DFT results

- Cs2PbCl2Br2 (space group I4/mmm), (100) surface, 14.0 Å film: GGA-PBEsol valence band maximum below the vacuum level 5.22 eV
- YHOSe (space group P21/m), (100) surface, 15.4 Å film: HISS valence band maximum below the vacuum level 6.02 eV
- AlSiTe (space group R$\bar{3}$m, #166), freestanding sheet, 1-layer: EV93 valence band maximum below the vacuum level 4.61 eV
- FrLi$_{2}$As (space group Pmmn, #59), (0 1 0) surface, film thickness 17.6 Å: HISS valence band maximum below the vacuum level 3.00 eV
- CuSnSbSe$_{3}$ (space group P2$_{1}$/m, #11), (0 0 1) surface, film thickness 8.7 Å: HSE valence band maximum below the vacuum level 4.85 eV
- Cs$_{2}$VCl$_{4}$Br$_{2}$ (space group I4/mmm, #139), (1 0 1) surface, film thickness 11.9 Å: r²SCAN valence band maximum below the vacuum level 5.97 eV
- ordered CdSn$_{0.5}$Si$_{0.5}$As$_{2}$ (space group I$\bar{4}$, #82), (1 0 0) surface, film thickness 12.0 Å: r²SCAN valence band maximum below the vacuum level 4.96 eV
- GeBi$_{2}$Se$_{4}$ (space group R$\bar{3}$m, #166), freestanding sheet, 2L: DFT-LDA valence band maximum below the vacuum level 5.47 eV
- orthorhombic ZnGeN2 (space group Pna21), (010) surface, 9.6 Å film: HSE valence band maximum below the vacuum level 6.83 eV
- GdZnPO (space group R-3m), (11-20) surface, 3.9 Å film: PBEsol+SOC valence band maximum below the vacuum level 4.64 eV
- KNa$_{2}$P (space group Fm$\bar{3}$m, #225), (1 1 0) surface, film thickness 12.7 Å: r²SCAN valence band maximum below the vacuum level 3.08 eV
- wurtzite gallium monophosphide (space group P6$_{3}$mc, #186), (11$\bar{2}$0) surface, film thickness 5.7 Å: DFT-LDA valence band maximum below the vacuum level 5.73 eV; vs expt.: GaP (F-43m): ionisation energy 6.01 eV
- LiCrGe$_{2}$O$_{6}$ (space group C2/c, #15), (0 0 1) surface, film thickness 10.2 Å: HSE valence band maximum below the vacuum level 7.13 eV
- SnF$_{3}$ (space group Fm$\bar{3}$m, #225), (0 0 1) surface, film thickness 13.0 Å: mTASK valence band maximum below the vacuum level 7.71 eV
- InMnF$_{3}$ (space group C2/m, #12), (1 0 0) surface, film thickness 21.6 Å: r²SCAN (remark: not the ground state) valence band maximum below the vacuum level 4.72 eV
- AcZnPO (space group P4/nmm, #129), (1 0 0) surface, film thickness 14.3 Å: HISS valence band maximum below the vacuum level 4.25 eV